{"compound": "CsAs4O6Cl", "space_group": "P6/mmm, hexagonal", "method": "r2SCAN+rVV10", "net moment [μB/atom]": 0.00}
{"compound": "β-antimony(III) bromide", "method": "r2SCAN+D4", "calculated least direct gap [eV]": 3.61}
{"compound": "La2NI2Cl", "space_group": "Ibam, orthorhombic", "method": "r²SCAN", "calculated least direct gap [eV]": 3.29}
{"compound": "Nb3Re3Si2B", "space_group": "P-62m, hexagonal", "method": "linear response in PBEsol", "electron-phonon coupling λ": 0.69}